Calculated properties

| formula | space group | case | theory | EA [eV] |
|---|---|---|---|---|
| AgLaOSe(101) surface | P4/nmm | 11.2 Å thin film | TASK | 0.63 |